[r2SCAN meta-GGA] YGa3N4 [Pm-3m], on the lattice of YSc3N4: incompressibility = 116 GPa
[SevenNet-l3i5 (machine-learned potential)] SnZn6O8 [Fm-3m, #225]: incompressibility = 139 GPa